First-principles data

formula  symmetry  case  functional  result
ZrO2  P42/nmc  bismuth-for-zirconium substitution  DFT-r2SCAN  Bader charge on Bi for defect charge state q = +1 2.63 e; Bader charge on Bi for defect charge state q = -1 2.06 e
2H-WS2  -  bismuth-for-sulfur substitution  r²SCAN+rVV10  Bader charge on Bi for defect charge state q = 0 0.39 e; Bader charge on Bi for defect charge state q = -1 0.22 e
HfZrO4  Cmmm  Bi on Hf's site  DFT-r2SCAN  Bader charge on Bi for defect charge state q = +1 2.67 e; Bader charge on Bi for defect charge state q = -1 2.04 e
ordered inverse spinel Zn2SnO4  P4122  bismuth-for-tin substitution  DFT-r2SCAN  Bader charge on Bi for defect charge state q = +1 2.56 e; Bader charge on Bi for defect charge state q = 0 2.18 e; Bader charge on Bi for defect charge state q = -1 1.92 e
InAl7N8  Cm  bismuth-for-indium substitution, ordered phase of the alloy  DFT-r2SCAN  Bader charge on Bi for defect charge state q = +2 1.90 e; Bader charge on Bi for defect charge state q = +1 1.63 e; Bader charge on Bi for defect charge state q = 0 1.42 e
beta-Ga2O3  -  bismuth-for-gallium substitution, 4i site, CN = 6 (O), mean d = 2.00 Å  DFT-r2SCAN  Bader charge on Bi for defect charge state q = +2 2.65 e; Bader charge on Bi for defect charge state q = +1 2.26 e; Bader charge on Bi for defect charge state q = 0 1.99 e
alpha-Al2O3  R-3c  Bi on Al's site  DFT-r2SCAN  Bader charge on Bi for defect charge state q = +2 2.68 e; Bader charge on Bi for defect charge state q = +1 2.28 e; Bader charge on Bi for defect charge state q = 0 1.99 e; Bader charge on Bi for defect charge state q = -1 1.38 e; Bader charge on Bi for defect charge state q = -2 0.73 e
cuprite Cu2O  -  bismuth-for-copper substitution  DFT-r2SCAN  Bader charge on Bi for defect charge state q = +2 1.00 e; Bader charge on Bi for defect charge state q = +1 0.79 e; Bader charge on Bi for defect charge state q = 0 0.55 e; Bader charge on Bi for defect charge state q = -1 0.28 e